First-principles data

PBE+D3(BJ) predicts that a (0 0 1)-oriented surface of low cristobalite (silica) (21.1-Å-thick slab) (remark: doubtful: it includes the strain energy of another functional's geometry) has a surface energy of 2.09 J m⁻². Measurements on SiO2 (phase not stated) find a mean surface energy of 0.307 J/m² (silica). r2SCAN gives a (11-20)-oriented surface of Mg2Sn2As3 (R3m) (4.0-Å-thick slab) (remark: doubtful: it includes the strain energy of another functional's geometry) a surface energy of 0.43 J m⁻². revPBE+D3 predicts that a (1 0 0)-oriented surface of Ga2PAs (Pmn2_1) (5.9-Å-thick slab) (remark: doubtful: it includes the strain energy of another functional's geometry) has a surface energy of 0.97 J m⁻². PBEsol predicts that a (0 0 1)-oriented surface of scheelite-type hafnium silicate (10.5-Å-thick slab) (remark: doubtful: it includes the strain energy of another functional's geometry) has a surface energy of 1.18 J m⁻². r2SCAN gives a (1 0 0)-oriented surface of Hf2Al3 (Fdd2) (9.5-Å-thick slab) a surface energy of 1.94 J m⁻². PET-OMat-S (machine-learned potential) gives the (100) surface of InGa2N3 (Cmc21) (5.0 Å film) a surface energy of 1.56 J m⁻². MS2 predicts that the (100) surface of Au3Bi (Pmmn) (4.6 Å film) (remark: doubtful: it includes the strain energy of another functional's geometry) has a surface energy of 0.96 J m⁻². LDA gives a (10-11)-oriented surface of RhRu2 (P-3m1) (11.0-Å-thick slab) a surface energy of 3.65 J m⁻². PBEsol gives a (1 1 0)-oriented surface of TiCo (Pm-3m) (6.2-Å-thick slab) (remark: doubtful) a surface energy of 2.00 J m⁻². PBE predicts that a (0 1 0)-oriented surface of TiSi (titanium monosilicide) (Cmmm) (6.2-Å-thick slab) (remark: doubtful: it includes the strain energy of another functional's geometry) has a surface energy of 1.11 J m⁻². LDA gives a (11-20)-oriented surface of AlN (aluminum nitride) (6.2-Å-thick slab) (remark: doubtful: it includes the strain energy of another functional's geometry) a surface energy of 2.51 J m⁻². PBE predicts that the (11-20) surface of LaYO3 (P3m1) (5.7 Å film) has a surface energy of 1.13 J m⁻². r2SCAN gives the (10-10) surface of wurtzite BP (P63mc) (13.9 Å film) (remark: doubtful: it includes the strain energy of another functional's geometry) a surface energy of 1.59 J m⁻². PET-OMAD-S (machine-learned potential) gives a (1 0 0)-oriented surface of orthorhombic zinc germanium nitride (Pna2_1) (8.2-Å-thick slab) a surface energy of 1.67 J m⁻². PBE gives a (0 0 1)-oriented surface of rock-salt scandium antimonide (Fm-3m) (14.7-Å-thick slab) a surface energy of 0.53 J m⁻². r2SCAN gives a (11-20)-oriented surface of CSi3 (R3m) (6.8-Å-thick slab) a surface energy of 1.08 J m⁻². PBE predicts that a (1 1 0)-oriented surface of beta-NiMn (8.3-Å-thick slab) has a surface energy of 1.74 J m⁻². PET-OMat-S+D3(BJ) (machine-learned potential) gives the (110) surface of thortveitite (Sc2Si2O7) (C2/m) (5.1 Å film) a surface energy of 1.17 J m⁻². PET-OMat-S (machine-learned potential) gives a (10-10)-oriented surface of Mg2PtSi (P6_3/mmc) (7.4-Å-thick slab) a surface energy of 1.32 J m⁻². PBE+D3(BJ) gives a (11-20)-oriented surface of Al3P2As (P3m1) (5.9-Å-thick slab) (remark: doubtful: it includes the strain energy of another functional's geometry) a surface energy of 1.15 J m⁻². PET-OMat-S (machine-learned potential) predicts that a (10-10)-oriented surface of RuNiSi (P-62m) (17.3-Å-thick slab) has a surface energy of 2.07 J m⁻². PBE+D3 gives a (1 0 0)-oriented surface of Bi2O2S (bismuth oxysulfide) (I4/mmm) (3.8-Å-thick slab) a surface energy of 0.57 J m⁻². LAK predicts that a (0 0 1)-oriented surface of B1 barium oxide (11.2-Å-thick slab) (remark: doubtful: it includes the strain energy of another functional's geometry) has a surface energy of 0.38 J m⁻². LDA predicts that the (110) surface of B2 ScAg (Pm-3m) (9.7 Å film) (remark: doubtful: it includes the strain energy of another functional's geometry) has a surface energy of 1.33 J m⁻². r2SCAN gives a (0 0 1)-oriented surface of anatase hafnium oxide (I4_1/amd) (5.2-Å-thick slab) (remark: doubtful: it includes the strain energy of another functional's geometry) a surface energy of 1.45 J m⁻². PBEsol gives a (0001)-oriented surface of LiFe6Ge4 (R-3m) (6.4-Å-thick slab) a surface energy of 1.77 J m⁻². r2SCAN predicts that a (0 1 0)-oriented surface of SnSi2N4 (P2_1/m) (7.6-Å-thick slab) has a surface energy of 2.14 J m⁻². LDA gives a (11-20)-oriented surface of GaScN2 (R3m) (6.6-Å-thick slab) (remark: doubtful: it includes the strain energy of another functional's geometry) a surface energy of 1.70 J m⁻². PBE+D3(BJ) predicts that a (11-20)-oriented surface of CaFCl (P6_3/mmc) (7.8-Å-thick slab) (remark: doubtful: it includes the strain energy of another functional's geometry) has a surface energy of 0.71 J m⁻². SevenNet-0 (machine-learned potential) predicts that a (11-20)-oriented surface of HfZrNbN3 (P3m1) (4.8-Å-thick slab) has a surface energy of 2.08 J m⁻². LDA predicts that the (10-10) surface of Cu2Al3 (P-3m1) (7.2 Å film) has a surface energy of 1.73 J m⁻². r2SCAN predicts that a (11-20)-oriented surface of InGaSb2 (P3m1) (8.9-Å-thick slab) (remark: doubtful: it includes the strain energy of another functional's geometry) has a surface energy of 0.39 J m⁻².